crystal; symmetry; functional; V/N [Å3/atom]
ordered PtNiGe0.5Si1.5; Pm; PET-OMat-S (machine-learned potential); 14.1
Cs2PtAuO6; Fm-3m; PBE; 15.4